compound, symmetry, case, theory, N(E) within ~0.2 eV of EF [states/eV per atom]
ordered Ge0.5Si2.5C, R3m, "(11-20) slab, 8.2 Å thick layer", PBEsol, 0.161
TiVS2, -, "film with its surfaces parallel to the (010) planes, ca. 12 Å thick, in the ordered crystal's own setting", r²SCAN, 0.568
omega-phase Zr, -, -, PBEsol, 0.966
Bi, -, "film with its surfaces parallel to the (0001) planes, thickness ~8 Å, Sn replacing the outermost Bi atoms", WC, 0.786